Simulation summary

Formula; Space group; System; Theory; Surface energy γ [J m-2]
(112̄1) Li₄Ag₄In surface; P3̄m1, trigonal; -; r2SCAN; 0.78
Ti4PdCu; Cmmm; (131) surface; r2SCAN; 1.95
(113) ordered MgSe₀.₅S₀.₅ surface; P4̄m2, tetragonal; -; r2SCAN; 0.76
(201̄) monoclinic Co₄Al₁₃ surface; C2/m, monoclinic; ISPIN = 1; r2SCAN; 1.53